Computed values

With r²SCAN+rVV10//rev-vdW-DF2, we obtain for the reaction N2H4* → 2 NH2* on Rh(111) precovered with 1.3 hfac per nm² (1.57 nm² cell, hfac: hexafluoroacetylacetonate) (remark: the same calculation in rev-vdW-DF2 missed its lab check on clean surfaces' barriers; the slab's lower magnetic state isn't used; the clean surface's cell may differ in width) a ΔΔE_TS (covered − clean, each vs. gas phase) of -0.38 eV.
With r²SCAN+rVV10//rev-vdW-DF2, we obtain for the reaction Ru(C2H5)Cp(CO)2* → Ru(C2H5)(CO)2* + (Cp)* on Ru(0001) precovered with 7.5 CO per nm² (1.59 nm² cell) (remark: the same calculation in rev-vdW-DF2 missed its lab check on clean surfaces' barriers; DFT didn't follow the whole path; the clean surface's value is doubtful; it binds differently on the clean surface) a ΔΔE_TS (covered − clean, each vs. gas phase) of 1.29 eV.
With RPBE//rev-vdW-DF2, we obtain for the reaction MoH2Cp2* + H* → MoHCp2* + H2* on Mo(110) precovered with 4.6 H per nm² (1.75 nm² cell) (remark: the clean surface was searched harder than the layer; only an estimate, as no saddle converged; the clean surface's cell may differ in width; the clean surface's value is doubtful) a ΔΔE_TS (covered − clean, each vs. gas phase) of -0.50 eV.